According to r²SCAN with HSE06 band edges, interstitial O in Ba3Hf2O7 (I4/mmm) (in the growth that favours it most) has a formation energy ΔE_f with the Fermi level at the center of the bandgap of 1.43 eV.